PBE predicts that the (11-20) surface of Ga3Al2P5 (R3m) (5.8 Å film) has an electron affinity χ of 5.01 eV.

HSE06@PBE gives a two-dimensional crystal of 2H-tungsten telluride (3-layer) an electron affinity χ of 3.42 eV.

PBE+D3 predicts that the (010) Bi3SbSeTe5 surface (Cm) (film 8.6 angstroms in thickness) has an electron affinity χ of 4.14 eV.

PBEsol predicts that the (11-20) ordered Ga0.75Al0.25As surface (R3m) (film 8.0 angstroms in thickness) has an electron affinity χ of 4.13 eV.